Simulation summary

NaGeP (No. 156); r2SCAN; orientationally averaged effective hole mass (harmonic average) 0.466 mₑ
Cs2Cd2BrCl5 (No. 8); r2SCAN+rVV10 (remark: doubtful); orientationally averaged effective hole mass (harmonic average) 2.366 mₑ
Al3BAs2P2 (No. 42); r2SCAN; orientationally averaged effective hole mass (harmonic average) 0.297 mₑ; maximum zone-centre vibrational frequency of the computational cell 607.2 cm^-1; ΔE_mix vs. P-4m2 B2AsP and P-4m2 Al2AsP 112.8 meV/atom
Cd4MgSe4Te (Imm2); PBEsol; orientationally averaged effective hole mass (harmonic average) 0.218 mₑ
NaRhSSe (No. 160); PBEsol; orientationally averaged effective hole mass (harmonic average) 1.511 mₑ; GH 23.30 GPa; Young's modulus (Voigt–Reuss–Hill average) 62.25 GPa; elastic constant C11 128.9 GPa; elastic constant C12 48.67 GPa
Li2TeF6 (No. 162); LDA; orientationally averaged effective hole mass (harmonic average) 1.335 mₑ
MgGeN2 (No. 122); AK13; orientationally averaged effective hole mass (harmonic average) 0.740 mₑ
ZnScAsSe (No. 160); PBEsol; orientationally averaged effective hole mass (harmonic average) 1.489 mₑ; GH 11.84 GPa; Young's modulus (Voigt–Reuss–Hill average) 33.21 GPa; elastic constant C11 73.96 GPa; elastic constant C12 42.35 GPa
CdZn4Se4Te (No. 44); TM; orientationally averaged effective hole mass (harmonic average) 0.566 mₑ
Rb3KS2 (No. 115); r2SCAN; orientationally averaged effective hole mass (harmonic average) 2.788 mₑ
K2H2S (C2/c); PBEsol (remark: doubtful: two programs disagree under PBEsol); orientationally averaged effective hole mass (harmonic average) 3.085 mₑ
K2SiF2Cl4 (C2/m); r2SCAN (remark: doubtful); orientationally averaged effective hole mass (harmonic average) 1.466 mₑ
Al2GaPO7 (Cm); LDA (remark: doubtful); orientationally averaged effective hole mass (harmonic average) 3.382 mₑ
Au2HgGeS2Te2 (No. 5); r2SCAN; orientationally averaged effective hole mass (harmonic average) 0.525 mₑ; GH 5.90 GPa; Young's modulus (Voigt–Reuss–Hill average) 16.04 GPa; Poisson's ratio (Hill) 0.358; aggregate compressional wave velocity VP 1.944 km s⁻¹
Zn2OS (I-42d); LDA; orientationally averaged effective hole mass (harmonic average) 0.407 mₑ
Zn3CdO2S2 (No. 5); PBEsol; orientationally averaged effective hole mass (harmonic average) 0.357 mₑ; GH 29.77 GPa; Young's modulus (Voigt–Reuss–Hill average) 81.17 GPa; maximum zone-centre vibrational frequency of the computational cell 464.4 cm^-1; ΔE_mix vs. I-42d Cd2OS and I-42d Zn2OS 4.310 meV/atom; Poisson's ratio (Hill) 0.363